Simulation summary

Q: What does HSEsol give for cubic ordered Hg0.75Cd0.25O [P-43m]?
A: The magnetic moment is 0.0 μB per atom.